Formula, Space group, System, Method, Calculated band gap [eV], measured
AlCTi2 MAX phase, No. 194, -, WC, 0.00, "band gap 0 eV (MAX phase, a metal, no gap)"
Mo3Ta3W2, No. 44, +1% biaxial strain in the (010) plane, r2SCAN, 0.00, -
TaNb2VN4, Pmm2, at 6 GPa, PBE0, 0.00, -
Ba2LaRuO6, R-3, -, PBEsol, 0.15, -
RuCuAl2, Imm2, -, optB88-vdW, 0.00, -
ordered In0.875Ga0.125Se0.5S0.5, No. 156, -, HSE06+D3, 1.46, -
Al9Cu2, No. 14, -, PBEsol+SOC, 0.00, -
GaGeSbTe4, -, atomically thin sheet, HSE06, 0.23, -